Computed values

Formula  Symmetry  Functional  Remark  Energy of mixing from BN and AlN in the F-43m structure [meV/atom]
Al1 B1 N2  P$\bar{4}$m2  PW91  doubtful: the cell and its end members may not have kept one structure  336.6
Al3 B1 N4  P$\bar{4}$3m  PET-OMat-S (machine-learned potential)  -  217.9